Relaxed structures from a DFT study of Hf at the coincidence interface of Cu(111) with Ta-terminated trigonal Ta2N(0001)

They can include metastable forms and reference structures, such as a clean host or a free molecule. Learned potentials proposed many of the starting structures, and made any amorphous part.

A periodic cell (Cu90HfN18Ta36), relaxed in r2SCAN with the first 31 atoms held:
145
Lattice="8.849 2.1896 0 -6.3207 6.5687 0 0 0 24.4581" pbc="T T T"
N 0.414 4.614 19.546
N 3.371 5.349 19.546
N 1.256 7.543 19.546
N -0.437 1.718 19.59
N 2.528 2.434 19.555
N 5.494 3.158 19.59
N -2.545 3.871 19.59
N -4.647 6.081 19.555
N -1.689 6.802 19.555
Ta 1.271 1.219 20.847
Ta 4.208 1.929 20.847
Ta -2.966 5.6 20.847
Ta 7.206 2.64 20.903
Ta -0.844 3.46 20.903
Ta 2.095 4.14 20.853
Ta 4.999 4.837 20.903
Ta 0.005 6.324 20.853
Ta 2.941 7.042 20.853
Cu 0.53 4.938 23.033
Cu 3.032 5.288 23.033
Cu -3.376 7.295 23.031
Cu 1.479 7.28 23.033
Cu 0.284 0.52 23.115
Cu 1.645 2.766 23.072
Cu 4.096 3.133 23.115
Cu -1.868 5.094 23.115
Cu -4.493 5.151 23.072
Cu -0.961 7.4 23.072
Cu -0.794 2.678 23.284
Cu 6.504 2.988 23.284
Cu 5.651 5.271 23.284
Cu 2.954 2.184 0.706
Cu 1.734 4.364 0.673
Cu 0.375 6.528 0.673
Cu -4.642 6.579 0.707
Cu -2.123 6.561 0.706
Cu 2.928 6.623 0.673
Cu 0.461 2.138 0.804
Cu 5.405 2.176 0.803
Cu 7.936 2.178 0.752
Cu -0.807 4.329 0.752
Cu -3.356 4.442 0.803
Cu 4.229 4.439 0.751
Cu 6.736 4.379 0.879
Cu 1.678 5.836 2.749
Cu -0.84 1.448 2.844
Cu 1.694 1.445 2.807
Cu 4.187 1.45 2.805
Cu 2.943 3.645 2.781
Cu 5.456 3.642 2.842
Cu -2.113 3.662 2.843
Cu 0.427 3.65 2.8
Cu -0.853 5.837 2.782
Cu 4.196 5.849 2.799
Cu -3.375 5.858 2.807
Cu 0.409 8.012 2.799
Cu 2.942 8.029 2.782
Cu 1.667 2.9 4.838
Cu -4.627 5.107 4.837
Cu 2.934 5.105 4.849
Cu -0.864 7.31 4.837
Cu 1.678 7.29 4.849
Cu 0.406 0.714 4.871
Cu 2.939 0.727 4.865
Cu -0.852 2.919 4.879
Cu 4.195 2.927 4.871
Cu 6.733 2.913 4.878
Cu -2.104 5.108 4.872
Cu 0.413 5.111 4.851
Cu 5.466 5.106 4.878
Cu 0.386 2.174 6.922
Cu 2.946 2.194 6.891
Cu 5.467 2.211 6.923
Cu 1.677 4.335 6.899
Cu -3.363 4.362 6.923
Cu 6.729 4.375 6.938
Cu -4.659 6.569 6.891
Cu -2.117 6.553 6.892
Cu 0.37 6.582 6.899
Cu 2.97 6.588 6.898
Cu 7.966 2.167 6.956
Cu -0.826 4.359 6.956
Cu 4.2 4.409 6.954
Cu 4.241 1.402 8.891
Cu 1.698 1.519 8.891
Cu -3.451 5.828 8.893
Cu -0.888 1.471 9.023
Cu -2.117 3.609 9.024
Cu 3.088 3.61 9.007
Cu 5.494 3.667 9.023
Cu -0.964 5.722 9.011
Cu 2.893 8.175 9.008
Cu 0.427 3.541 9.103
Hf 1.672 5.837 9.09
Cu 4.283 5.905 9.103
Cu 0.306 8.063 9.104
Cu 2.938 0.731 10.774
Cu 0.521 1.155 11.113
Cu 4.51 2.612 11.111
Cu 2.087 3.029 11.13
Cu -2.541 4.994 11.113
Cu -4.947 5.418 11.131
Cu -0.971 6.888 11.132
Cu 6.908 2.944 11.183
Cu -0.964 3.065 11.184
Cu 5.393 4.942 11.182
Cu 0.48 4.929 11.284
Cu 3.059 5.267 11.283
Cu 1.48 7.331 11.283
Ta 2.936 0.733 13.257
Ta 5.915 1.483 13.363
Ta 0.8 2.938 13.361
Ta 3.759 3.667 13.371
Ta 6.729 4.383 13.396
Ta -1.256 5.122 13.374
Ta 1.674 5.841 13.414
Ta 4.625 6.537 13.362
Ta 2.513 8.738 13.374
N 2.512 2.417 14.64
N -4.628 6.09 14.641
N -1.711 6.83 14.64
N -0.429 1.698 14.664
N 5.458 3.169 14.664
N -2.534 3.903 14.665
N 0.411 4.623 14.696
N 3.362 5.358 14.696
N 1.251 7.546 14.695
Ta 1.256 1.22 15.925
Ta 4.2 1.949 15.924
Ta 7.15 2.684 15.948
Ta -0.854 3.408 15.948
Ta 2.098 4.133 15.949
Ta 5.05 4.872 15.948
Ta -2.96 5.606 15.924
Ta -0.016 6.334 15.949
Ta 2.945 7.064 15.949
Ta 5.891 1.46 18.29
Ta 8.844 2.191 18.291
Ta 0.834 2.91 18.29
Ta 3.791 3.641 18.291
Ta 6.736 4.373 18.318
Ta -1.276 5.101 18.291
Ta 1.678 5.834 18.287
Ta 4.634 6.563 18.29
Ta -3.377 7.293 18.283

A periodic cell (Cu90HfN18Ta36), relaxed in r2SCAN with the first 31 atoms held:
145
Lattice="8.849 2.1896 0 -6.3207 6.5687 0 0 0 24.4581" pbc="T T T"
N 0.414 4.614 19.546
N 3.371 5.349 19.546
N 1.256 7.543 19.546
N -0.437 1.718 19.59
N 2.528 2.434 19.555
N 5.494 3.158 19.59
N -2.545 3.871 19.59
N -4.647 6.081 19.555
N -1.689 6.802 19.555
Ta 1.271 1.219 20.847
Ta 4.208 1.929 20.847
Ta -2.966 5.6 20.847
Ta 7.206 2.64 20.903
Ta -0.844 3.46 20.903
Ta 2.095 4.14 20.853
Ta 4.999 4.837 20.903
Ta 0.005 6.324 20.853
Ta 2.941 7.042 20.853
Cu 0.53 4.938 23.033
Cu 3.032 5.288 23.033
Cu -3.376 7.295 23.031
Cu 1.479 7.28 23.033
Cu 0.284 0.52 23.115
Cu 1.645 2.766 23.072
Cu 4.096 3.133 23.115
Cu -1.868 5.094 23.115
Cu -4.493 5.151 23.072
Cu -0.961 7.4 23.072
Cu -0.794 2.678 23.284
Cu 6.504 2.988 23.284
Cu 5.651 5.271 23.284
Cu 2.961 2.18 0.711
Cu 1.739 4.363 0.673
Cu 0.378 6.526 0.675
Cu -4.641 6.582 0.705
Cu -2.12 6.561 0.715
Cu 2.929 6.618 0.669
Cu 0.464 2.136 0.799
Cu 5.41 2.172 0.806
Cu 7.938 2.175 0.756
Cu -0.803 4.329 0.751
Cu -3.349 4.445 0.795
Cu 4.233 4.436 0.753
Cu 6.739 4.378 0.876
Cu -0.835 1.446 2.836
Cu 4.202 1.442 2.823
Cu 1.699 1.45 2.81
Cu 0.434 3.65 2.795
Cu 2.953 3.642 2.78
Cu 5.464 3.636 2.841
Cu -2.11 3.663 2.836
Cu -0.848 5.835 2.785
Cu 1.684 5.832 2.755
Cu 4.208 5.848 2.788
Cu -3.388 5.856 2.806
Cu 0.415 8.004 2.812
Cu 2.944 8.016 2.774
Cu 0.413 0.693 4.836
Cu 1.679 2.918 4.845
Cu -2.124 5.12 4.843
Cu 2.96 5.105 4.836
Cu 2.942 0.729 4.868
Cu -0.849 2.918 4.857
Cu 4.212 2.917 4.875
Cu 6.746 2.906 4.877
Cu -4.645 5.087 4.855
Cu 0.418 5.111 4.854
Cu 5.479 5.098 4.873
Cu -0.838 7.29 4.88
Cu 1.685 7.272 4.877
Cu 0.399 2.144 6.861
Cu -2.101 2.183 6.943
Cu 2.944 2.213 6.9
Cu 5.49 2.191 6.929
Cu 7.975 2.154 6.94
Cu -3.38 4.354 6.908
Cu -0.873 4.377 6.893
Cu 1.721 4.393 6.893
Cu 4.235 4.389 6.95
Cu -4.663 6.534 6.875
Cu -2.12 6.563 6.901
Cu 0.414 6.538 6.995
Cu 2.949 6.555 6.968
Cu 1.731 1.403 8.857
Cu 4.23 1.467 8.898
Cu -3.424 5.776 8.89
Cu -0.884 1.393 9.011
Cu -2.196 3.592 9.027
Cu 5.525 3.627 9.032
Cu 3.097 3.692 9.038
Cu -0.956 5.803 9.016
Cu 2.884 8.088 9.011
Hf 0.463 3.62 9.088
Cu 1.696 5.915 9.1
Cu 4.189 5.89 9.085
Cu 0.34 7.985 9.105
Cu -3.365 7.283 10.765
Cu 0.526 1.167 11.086
Cu 4.534 2.624 11.119
Cu -2.518 4.999 11.105
Cu -4.918 5.419 11.133
Cu -0.983 6.918 11.149
Cu 6.923 2.946 11.199
Cu 2.139 2.978 11.19
Cu 5.367 4.96 11.187
Cu 2.999 5.253 11.208
Cu 1.512 7.314 11.222
Cu -0.992 3.088 11.259
Cu 0.475 5.019 11.282
Ta 2.932 0.741 13.26
Ta 5.92 1.483 13.364
Ta 0.8 2.946 13.353
Ta 3.76 3.675 13.366
Ta 6.71 4.371 13.441
Ta -1.246 5.122 13.365
Ta 1.69 5.852 13.434
Ta 4.626 6.545 13.353
Ta 2.513 8.731 13.351
N 2.512 2.421 14.64
N -4.629 6.095 14.636
N -1.712 6.828 14.637
N -0.419 1.695 14.657
N 5.442 3.155 14.675
N -2.536 3.913 14.667
N 0.413 4.622 14.695
N 3.372 5.359 14.698
N 1.252 7.553 14.694
Ta 1.256 1.22 15.926
Ta 4.202 1.949 15.928
Ta 7.152 2.682 15.947
Ta -0.853 3.411 15.945
Ta 2.097 4.133 15.948
Ta 5.048 4.873 15.95
Ta -2.959 5.606 15.925
Ta -0.016 6.332 15.945
Ta 2.945 7.068 15.946
Ta 5.891 1.46 18.294
Ta 8.844 2.191 18.293
Ta 0.834 2.91 18.292
Ta 3.791 3.641 18.294
Ta 6.737 4.373 18.312
Ta -1.276 5.101 18.291
Ta 1.677 5.835 18.281
Ta 4.633 6.562 18.294
Ta -3.377 7.293 18.283

A periodic cell (Cu90HfN18Ta36), relaxed in r2SCAN with the first 31 atoms held:
145
Lattice="8.849 2.1896 0 -6.3207 6.5687 0 0 0 24.4581" pbc="T T T"
N 0.414 4.614 19.546
N 3.371 5.349 19.546
N 1.256 7.543 19.546
N -0.437 1.718 19.59
N 2.528 2.434 19.555
N 5.494 3.158 19.59
N -2.545 3.871 19.59
N -4.647 6.081 19.555
N -1.689 6.802 19.555
Ta 1.271 1.219 20.847
Ta 4.208 1.929 20.847
Ta -2.966 5.6 20.847
Ta 7.206 2.64 20.903
Ta -0.844 3.46 20.903
Ta 2.095 4.14 20.853
Ta 4.999 4.837 20.903
Ta 0.005 6.324 20.853
Ta 2.941 7.042 20.853
Cu 0.53 4.938 23.033
Cu 3.032 5.288 23.033
Cu -3.376 7.295 23.031
Cu 1.479 7.28 23.033
Cu 0.284 0.52 23.115
Cu 1.645 2.766 23.072
Cu 4.096 3.133 23.115
Cu -1.868 5.094 23.115
Cu -4.493 5.151 23.072
Cu -0.961 7.4 23.072
Cu -0.794 2.678 23.284
Cu 6.504 2.988 23.284
Cu 5.651 5.271 23.284
Cu 2.952 2.177 0.714
Cu 7.931 2.164 0.747
Cu 1.73 4.357 0.675
Cu 0.37 6.518 0.673
Cu -4.644 6.576 0.708
Cu -2.131 6.553 0.711
Cu 2.922 6.613 0.678
Cu 0.456 2.132 0.797
Cu 5.4 2.166 0.799
Cu -0.814 4.319 0.751
Cu -3.365 4.435 0.802
Cu 4.223 4.431 0.755
Cu 6.728 4.37 0.877
Cu -0.85 1.425 2.825
Cu 1.68 1.446 2.807
Cu 4.186 1.431 2.814
Cu -2.128 3.646 2.835
Cu 0.419 3.638 2.8
Cu 2.934 3.634 2.792
Cu 5.445 3.623 2.837
Cu -3.395 5.841 2.815
Cu -0.863 5.818 2.78
Cu 1.67 5.822 2.758
Cu 4.183 5.832 2.807
Cu 0.402 7.991 2.798
Cu 2.939 8.017 2.775
Cu 2.91 0.721 4.845
Cu -0.871 2.881 4.841
Cu 1.685 7.273 4.845
Cu 0.395 0.702 4.857
Cu 1.649 2.913 4.867
Cu 4.183 2.9 4.873
Cu 6.72 2.882 4.865
Cu -4.659 5.074 4.863
Cu -2.13 5.088 4.854
Cu 0.403 5.093 4.857
Cu 2.919 5.086 4.883
Cu 5.449 5.075 4.87
Cu -0.859 7.273 4.853
Cu 0.373 2.16 6.912
Cu 2.905 2.199 6.888
Cu 5.462 2.159 6.918
Cu 7.969 2.161 6.932
Cu -3.386 4.324 6.91
Cu -0.869 4.301 6.888
Cu 6.708 4.327 6.92
Cu -4.691 6.538 6.877
Cu -2.155 6.547 6.865
Cu 0.423 6.553 6.917
Cu 1.643 4.367 6.989
Cu 4.192 4.365 6.955
Cu 2.937 6.544 6.976
Cu 1.667 1.42 8.875
Cu 4.154 1.471 8.874
Cu -3.534 5.738 8.873
Cu -0.872 1.466 9.012
Cu -2.194 3.502 9.002
Cu 5.452 3.585 9.025
Cu 2.998 3.673 9.027
Cu 2.817 8.066 9.02
Cu 0.509 3.513 9.092
Hf -0.888 5.726 9.096
Cu 1.735 5.834 9.095
Cu 4.207 5.833 9.097
Cu 0.352 8.053 9.058
Cu -3.394 7.2 10.742
Cu 0.505 1.131 11.093
Cu 4.526 2.532 11.124
Cu 2.124 2.925 11.149
Cu -0.975 3.06 11.143
Cu -2.614 4.907 11.148
Cu 6.916 2.915 11.188
Cu 5.347 4.869 11.184
Cu 3.004 5.226 11.215
Cu -5.011 5.379 11.152
Cu 1.407 7.25 11.195
Cu 0.559 4.865 11.253
Cu -1.056 6.818 11.372
Ta 2.964 0.735 13.252
Ta 3.757 3.674 13.345
Ta 2.513 8.727 13.344
Ta 5.927 1.512 13.437
Ta -2.114 2.202 13.388
Ta 0.806 2.93 13.358
Ta -1.239 5.106 13.36
Ta 1.676 5.844 13.412
Ta 4.618 6.531 13.376
N 2.52 2.417 14.634
N -4.625 6.094 14.627
N -0.425 1.693 14.657
N 5.447 3.193 14.673
N -2.53 3.908 14.666
N 0.416 4.618 14.694
N 3.358 5.348 14.691
N -1.708 6.816 14.655
N 1.271 7.548 14.699
Ta 1.26 1.216 15.917
Ta 4.199 1.951 15.931
Ta 7.156 2.685 15.947
Ta -0.852 3.408 15.947
Ta 2.101 4.133 15.946
Ta 5.05 4.869 15.948
Ta -2.959 5.607 15.929
Ta -0.012 6.331 15.948
Ta 2.946 7.066 15.945
Ta 5.891 1.46 18.287
Ta 8.844 2.192 18.294
Ta 0.834 2.91 18.288
Ta 3.792 3.64 18.296
Ta 6.736 4.374 18.316
Ta -1.275 5.101 18.294
Ta 1.679 5.834 18.283
Ta 4.635 6.564 18.291
Ta -3.377 7.294 18.283

A periodic cell (Cu90HfN18Ta36), relaxed in r2SCAN with the first 31 atoms held:
145
Lattice="8.849 2.1896 0 -6.3207 6.5687 0 0 0 24.4581" pbc="T T T"
N 0.414 4.614 19.546
N 3.371 5.349 19.546
N 1.256 7.543 19.546
N -0.437 1.718 19.59
N 2.528 2.434 19.555
N 5.494 3.158 19.59
N -2.545 3.871 19.59
N -4.647 6.081 19.555
N -1.689 6.802 19.555
Ta 1.271 1.219 20.847
Ta 4.208 1.929 20.847
Ta -2.966 5.6 20.847
Ta 7.206 2.64 20.903
Ta -0.844 3.46 20.903
Ta 2.095 4.14 20.853
Ta 4.999 4.837 20.903
Ta 0.005 6.324 20.853
Ta 2.941 7.042 20.853
Cu 0.53 4.938 23.033
Cu 3.032 5.288 23.033
Cu -3.376 7.295 23.031
Cu 1.479 7.28 23.033
Cu 0.284 0.52 23.115
Cu 1.645 2.766 23.072
Cu 4.096 3.133 23.115
Cu -1.868 5.094 23.115
Cu -4.493 5.151 23.072
Cu -0.961 7.4 23.072
Cu -0.794 2.678 23.284
Cu 6.504 2.988 23.284
Cu 5.651 5.271 23.284
Cu 2.953 2.181 0.711
Cu -0.809 4.324 0.746
Cu 1.735 4.365 0.667
Cu 0.369 6.527 0.668
Cu -4.645 6.581 0.715
Cu -2.13 6.559 0.711
Cu 2.925 6.623 0.675
Cu 0.46 2.136 0.804
Cu 5.402 2.171 0.799
Cu 7.934 2.176 0.752
Cu -3.36 4.443 0.8
Cu 4.227 4.439 0.751
Cu 6.735 4.376 0.874
Cu 1.666 5.842 2.743
Cu -0.839 1.446 2.836
Cu 4.186 1.44 2.812
Cu 1.689 1.452 2.823
Cu 2.941 3.647 2.777
Cu 5.453 3.636 2.828
Cu -2.119 3.659 2.832
Cu 0.435 3.657 2.789
Cu -0.861 5.824 2.77
Cu -3.392 5.851 2.821
Cu 4.188 5.85 2.799
Cu 0.405 8.006 2.799
Cu 2.937 8.028 2.792
Cu -0.837 2.926 4.836
Cu 4.188 2.915 4.847
Cu 2.907 5.119 4.832
Cu -0.857 7.271 4.832
Cu 0.406 0.719 4.878
Cu 1.673 2.925 4.862
Cu 6.733 2.908 4.856
Cu -4.661 5.096 4.875
Cu -2.123 5.096 4.866
Cu 0.406 5.115 4.856
Cu 5.455 5.101 4.851
Cu -3.389 7.29 4.878
Cu 1.669 7.293 4.874
Cu -2.09 2.206 6.869
Cu 0.408 2.196 6.909
Cu 2.947 2.207 6.906
Cu 5.461 2.154 6.858
Cu -3.392 4.339 6.923
Cu -0.839 4.363 6.925
Cu 1.653 4.393 6.942
Cu 4.16 4.411 6.877
Cu -2.121 6.527 6.893
Cu -4.677 6.56 6.915
Cu 7.955 2.191 6.963
Cu 0.4 6.557 6.957
Cu 2.915 6.58 6.973
Cu 4.226 1.355 8.9
Cu 1.695 1.494 8.904
Cu -3.442 5.797 8.896
Cu -0.789 1.505 9.014
Cu -2.106 3.706 9.001
Cu 2.907 3.668 8.979
Cu -0.844 5.765 9.007
Cu 2.864 8.106 9.04
Cu 0.419 3.621 9.068
Hf 5.475 3.648 9.053
Cu 1.675 5.812 9.084
Cu 4.153 5.933 9.096
Cu 0.408 7.937 9.079
Cu -3.398 7.254 10.781
Cu 0.517 1.116 11.124
Cu 2.08 2.973 11.132
Cu -2.514 4.982 11.105
Cu -0.971 6.88 11.145
Cu 4.472 2.541 11.208
Cu 6.917 2.897 11.215
Cu -0.967 3.035 11.16
Cu 0.492 4.932 11.2
Cu 3.009 5.223 11.196
Cu -4.922 5.383 11.157
Cu 1.511 7.275 11.21
Cu 5.368 4.98 11.293
Ta 2.935 0.732 13.273
Ta -1.239 5.119 13.348
Ta 5.916 1.473 13.376
Ta 0.801 2.941 13.35
Ta 3.747 3.683 13.37
Ta 6.74 4.374 13.413
Ta 1.669 5.836 13.398
Ta 4.623 6.551 13.403
Ta 2.515 8.719 13.374
N 2.514 2.421 14.64
N -1.709 6.822 14.642
N -0.417 1.695 14.664
N 5.451 3.167 14.664
N -2.521 3.91 14.667
N 0.41 4.621 14.69
N 3.354 5.361 14.697
N -4.626 6.099 14.654
N 1.253 7.54 14.694
Ta 1.259 1.22 15.927
Ta 4.203 1.953 15.926
Ta 7.151 2.684 15.947
Ta 2.099 4.135 15.947
Ta 5.051 4.87 15.946
Ta -2.955 5.608 15.931
Ta -0.014 6.332 15.946
Ta 2.946 7.065 15.949
Ta -0.853 3.41 15.95
Ta 5.891 1.461 18.29
Ta 8.844 2.192 18.293
Ta 0.835 2.912 18.292
Ta 3.791 3.64 18.293
Ta 6.735 4.374 18.315
Ta -1.275 5.101 18.295
Ta 1.679 5.835 18.286
Ta 4.634 6.563 18.291
Ta -3.376 7.293 18.285

A periodic cell (Cu90HfN18Ta36), relaxed in r2SCAN with the first 31 atoms held:
145
Lattice="8.849 2.1896 0 -6.3207 6.5687 0 0 0 24.4581" pbc="T T T"
N 0.414 4.614 19.546
N 3.371 5.349 19.546
N 1.256 7.543 19.546
N -0.437 1.718 19.59
N 2.528 2.434 19.555
N 5.494 3.158 19.59
N -2.545 3.871 19.59
N -4.647 6.081 19.555
N -1.689 6.802 19.555
Ta 1.271 1.219 20.847
Ta 4.208 1.929 20.847
Ta -2.966 5.6 20.847
Ta 7.206 2.64 20.903
Ta -0.844 3.46 20.903
Ta 2.095 4.14 20.853
Ta 4.999 4.837 20.903
Ta 0.005 6.324 20.853
Ta 2.941 7.042 20.853
Cu 0.53 4.938 23.033
Cu 3.032 5.288 23.033
Cu -3.376 7.295 23.031
Cu 1.479 7.28 23.033
Cu 0.284 0.52 23.115
Cu 1.645 2.766 23.072
Cu 4.096 3.133 23.115
Cu -1.868 5.094 23.115
Cu -4.493 5.151 23.072
Cu -0.961 7.4 23.072
Cu -0.794 2.678 23.284
Cu 6.504 2.988 23.284
Cu 5.651 5.271 23.284
Cu 2.951 2.178 0.709
Cu -0.812 4.324 0.749
Cu 1.732 4.363 0.669
Cu 4.225 4.436 0.747
Cu 0.371 6.521 0.672
Cu -4.649 6.577 0.713
Cu -2.133 6.556 0.705
Cu 2.921 6.619 0.674
Cu 0.458 2.134 0.799
Cu 5.4 2.166 0.796
Cu 7.932 2.172 0.752
Cu -3.364 4.439 0.797
Cu 6.733 4.37 0.869
Cu -0.846 1.442 2.833
Cu 1.685 1.45 2.811
Cu 4.185 1.433 2.807
Cu -2.125 3.65 2.819
Cu 2.937 3.642 2.775
Cu 5.449 3.629 2.822
Cu 0.426 3.651 2.789
Cu -3.398 5.845 2.811
Cu -0.866 5.828 2.773
Cu 1.667 5.832 2.757
Cu 4.182 5.842 2.794
Cu 0.402 7.999 2.798
Cu 2.929 8.022 2.787
Cu -0.855 2.92 4.843
Cu 1.657 2.921 4.848
Cu 4.187 2.905 4.842
Cu -2.129 5.079 4.838
Cu 5.45 5.084 4.841
Cu 0.397 0.712 4.863
Cu 6.728 2.899 4.853
Cu -4.668 5.085 4.862
Cu 0.393 5.112 4.853
Cu 2.915 5.1 4.856
Cu -3.401 7.28 4.853
Cu -0.858 7.28 4.853
Cu 1.665 7.279 4.878
Cu -2.133 6.494 6.837
Cu 0.382 2.185 6.9
Cu 2.916 2.191 6.854
Cu 5.465 2.18 6.883
Cu 7.957 2.173 6.947
Cu -3.402 4.316 6.889
Cu -0.86 4.353 6.935
Cu 1.64 4.389 6.927
Cu 4.185 4.378 6.895
Cu 6.743 4.374 6.869
Cu -4.688 6.544 6.893
Cu 0.388 6.557 6.983
Cu 2.913 6.552 6.981
Cu 4.177 1.341 8.773
Cu -3.456 5.74 8.844
Cu 1.655 1.489 8.873
Cu 2.968 3.666 8.923
Cu 5.515 3.683 8.882
Cu -0.868 1.472 8.996
Cu -2.131 3.614 8.996
Cu 0.423 3.621 9.032
Cu -0.899 5.737 9.02
Cu 2.837 8.067 9.016
Cu 1.65 5.83 9.091
Cu 4.184 5.833 9.073
Cu 0.304 8.008 9.101
Cu -3.45 7.15 10.723
Hf 4.432 2.635 10.998
Cu 1.883 2.94 11.04
Cu 0.525 1.009 11.086
Cu -2.485 4.99 11.089
Cu -4.955 5.263 11.103
Cu 6.988 2.941 11.179
Cu -0.904 3.029 11.161
Cu 0.499 4.939 11.206
Cu 5.435 5.032 11.16
Cu 3.001 5.135 11.207
Cu -0.961 6.831 11.183
Cu 1.486 7.272 11.205
Ta 2.95 0.741 13.239
Ta 5.927 1.493 13.391
Ta 0.794 2.921 13.353
Ta 6.715 4.365 13.392
Ta -1.242 5.104 13.36
Ta 1.677 5.845 13.414
Ta 4.636 6.536 13.353
Ta 2.512 8.712 13.363
Ta 3.742 3.695 13.456
N 2.503 2.396 14.644
N -4.624 6.088 14.631
N -1.71 6.821 14.628
N -0.425 1.689 14.659
N 5.462 3.167 14.694
N -2.53 3.904 14.665
N 0.414 4.617 14.685
N 3.366 5.416 14.716
N 1.272 7.547 14.704
Ta 1.262 1.222 15.927
Ta 4.204 1.942 15.93
Ta -0.849 3.412 15.94
Ta 2.102 4.137 15.938
Ta -2.955 5.61 15.922
Ta -0.01 6.334 15.939
Ta 7.161 2.689 15.959
Ta 5.053 4.879 15.958
Ta 2.948 7.072 15.964
Ta 5.891 1.459 18.292
Ta 8.843 2.193 18.3
Ta 0.836 2.911 18.288
Ta 3.791 3.641 18.289
Ta 6.737 4.375 18.317
Ta -1.275 5.1 18.289
Ta 1.679 5.833 18.282
Ta 4.636 6.564 18.297
Ta -3.377 7.292 18.284

A periodic cell (Cu90HfN18Ta36), relaxed in r2SCAN with the first 31 atoms held:
145
Lattice="8.849 2.1896 0 -6.3207 6.5687 0 0 0 24.4581" pbc="T T T"
N 0.414 4.614 19.546
N 3.371 5.349 19.546
N 1.256 7.543 19.546
N -0.437 1.718 19.59
N 2.528 2.434 19.555
N 5.494 3.158 19.59
N -2.545 3.871 19.59
N -4.647 6.081 19.555
N -1.689 6.802 19.555
Ta 1.271 1.219 20.847
Ta 4.208 1.929 20.847
Ta -2.966 5.6 20.847
Ta 7.206 2.64 20.903
Ta -0.844 3.46 20.903
Ta 2.095 4.14 20.853
Ta 4.999 4.837 20.903
Ta 0.005 6.324 20.853
Ta 2.941 7.042 20.853
Cu 0.53 4.938 23.033
Cu 3.032 5.288 23.033
Cu -3.376 7.295 23.031
Cu 1.479 7.28 23.033
Cu 0.284 0.52 23.115
Cu 1.645 2.766 23.072
Cu 4.096 3.133 23.115
Cu -1.868 5.094 23.115
Cu -4.493 5.151 23.072
Cu -0.961 7.4 23.072
Cu -0.794 2.678 23.284
Cu 6.504 2.988 23.284
Cu 5.651 5.271 23.284
Cu 2.955 2.18 0.707
Cu 7.935 2.175 0.75
Cu -0.808 4.327 0.747
Cu 1.734 4.363 0.669
Cu 4.23 4.443 0.746
Cu 0.371 6.526 0.667
Cu -4.641 6.58 0.71
Cu -2.127 6.559 0.711
Cu 2.927 6.622 0.67
Cu 0.464 2.133 0.794
Cu 5.403 2.173 0.796
Cu -3.359 4.443 0.801
Cu 6.737 4.377 0.871
Cu 1.672 5.836 2.74
Cu -0.836 1.448 2.825
Cu 4.193 1.443 2.808
Cu 1.697 1.451 2.81
Cu 0.429 3.646 2.785
Cu 2.948 3.649 2.766
Cu 5.456 3.641 2.824
Cu -2.117 3.662 2.829
Cu -0.857 5.831 2.78
Cu -3.387 5.851 2.819
Cu 4.189 5.85 2.8
Cu 0.407 8.004 2.792
Cu 2.94 8.026 2.777
Cu 0.417 0.717 4.846
Cu -0.854 2.919 4.849
Cu 1.685 2.929 4.833
Cu 4.198 2.922 4.845
Cu 6.737 2.91 4.841
Cu 0.408 5.095 4.84
Cu 2.916 5.111 4.845
Cu -0.852 7.287 4.848
Cu 1.676 7.282 4.848
Cu -4.655 5.097 4.867
Cu -2.117 5.102 4.868
Cu 5.458 5.106 4.851
Cu -3.381 7.291 4.867
Cu 0.426 2.206 6.847
Cu 2.953 2.205 6.88
Cu 5.474 2.195 6.868
Cu 7.985 2.18 6.893
Cu -0.856 4.347 6.943
Cu -3.391 4.355 6.92
Cu 4.18 4.41 6.889
Cu 6.719 4.381 6.883
Cu -2.111 6.541 6.9
Cu 0.4 6.519 6.898
Cu -4.665 6.562 6.902
Cu 1.667 4.377 6.95
Cu 2.923 6.571 6.969
Cu 4.247 1.444 8.873
Cu -0.817 1.535 8.859
Cu 1.685 1.514 8.867
Cu 5.44 3.667 8.909
Cu -3.431 5.812 8.892
Cu 0.367 7.938 8.902
Cu -2.149 3.607 9.032
Cu 0.437 3.634 9.049
Cu 2.996 3.686 8.972
Cu -0.892 5.744 9.013
Cu 2.848 8.105 9.032
Cu 1.664 5.82 9.058
Cu 4.189 5.894 9.062
Cu 2.945 0.734 10.755
Cu 4.283 2.716 11.032
Hf 6.856 2.885 11.025
Cu 0.578 1.087 11.082
Cu 1.914 3.045 11.064
Cu -2.444 5.056 11.093
Cu -4.864 5.366 11.127
Cu -0.96 7.031 11.095
Cu -0.896 3.098 11.194
Cu 0.441 5.041 11.191
Cu 5.375 5.068 11.171
Cu 3.026 5.176 11.191
Cu 1.606 7.192 11.166
Ta -3.38 7.284 13.261
Ta 5.89 1.463 13.396
Ta 0.805 2.924 13.356
Ta 3.775 3.665 13.354
Ta -1.246 5.121 13.369
Ta 1.684 5.822 13.403
Ta 4.631 6.543 13.383
Ta 2.524 8.715 13.356
Ta -2.125 2.215 13.457
N 2.52 2.415 14.636
N -0.414 1.676 14.656
N 5.451 3.158 14.681
N -2.538 3.944 14.688
N 0.416 4.614 14.688
N 3.365 5.351 14.691
N -4.621 6.094 14.65
N -1.726 6.812 14.66
N 1.258 7.537 14.68
Ta 1.258 1.218 15.93
Ta 4.197 1.95 15.938
Ta 7.158 2.675 15.944
Ta -0.854 3.404 15.941
Ta 2.098 4.132 15.944
Ta -2.958 5.607 15.942
Ta -0.01 6.328 15.946
Ta 2.944 7.061 15.949
Ta 5.047 4.871 15.954
Ta 5.893 1.458 18.291
Ta 8.845 2.191 18.293
Ta 0.834 2.911 18.291
Ta 3.792 3.641 18.296
Ta 6.736 4.374 18.311
Ta -1.275 5.099 18.293
Ta 1.679 5.834 18.284
Ta 4.634 6.563 18.294
Ta -3.377 7.296 18.291
